Simulation summary

Crystal; Space group; System; Functional; Remark; N(E) within ~0.2 eV of EF [states/eV per atom]
orthorhombic Sr₂CuO₃ (001) surface; Immm; 19.1 Å thin film; r2SCAN; doubtful; 0.118
hcp Ag (0001) surface; -; 12.0 Å thin film; WC; -; 0.292